Computed values

Compound & Symmetry & Case & Functional & Minimum optical phonon frequency ω_min at the Γ point (imaginary modes negative) [cm^-1] \\
\hline
CsLiCrO4 & F-43m & +3% biaxial strain in the (111) plane & r²SCAN+rVV10 & -38.64 \\
cubic C & Fd3̄m, No. 227 & (001) biaxial strain, ε = -2% & GFN1-xTB (tight binding) & 1355 \\
ZnH2O2 & - & sheet & DFT-PBEsol & 229.9 \\
orthorhombic ordered Ge₀.₈₇₅Si₀.₁₂₅ & Amm2, No. 38 & [001]–[100] shear strain: +2.25% & DFT (r2SCAN) & 64.85 \\
rhombohedral C₁₀Si₈SnTa & R3m, No. 160 & - & PET-MAD-S 1.6 (machine-learned potential) & 52.99 \\
tetragonal AgAuSn & I4mm, No. 107 & - & MACE-MPA-0 (machine-learned potential) & 65.00 \\
monoclinic ordered Si₀.₅Ge₀.₅ & Pm, No. 6 & -3% uniaxial strain parallel to [001] & DFT-PBEsol & 59.38 \\
4H-Ge & P63/mmc & +2% biaxial strain in the (0001) plane & DFT (r2SCAN) & 51.11 \\